Formula & Space group & Case & Theory & Result \\
\hline
MgAl2Se4 & - & point defect In_Al in a sheet, substitution level 1/8 & hybrid DFT (HSE06) & calculated widest gap near the Fermi level 2.042 eV; calculated gap between filled and empty levels 2.042 eV \\
LuO2 & C2/m & P substituting for O (next to 1 O), 1 in 16 & DFT-PBEsol & net spin moment of the cell 1 μB; largest spin moment on one atom 0.146 μB \\
In4AlGa5As8Bi2 & C2, #5 & - & DFT (r2SCAN) & energy of mixing from In2Al3As4Bi and In2Ga3As4Bi in the I-4m2 structure 4.633 meV/atom \\
(1 1 0) InSnI3 surface & C2/m, #12 & 4.3 Å slab & hybrid DFT (HSE06) & ionization energy 6.28 eV \\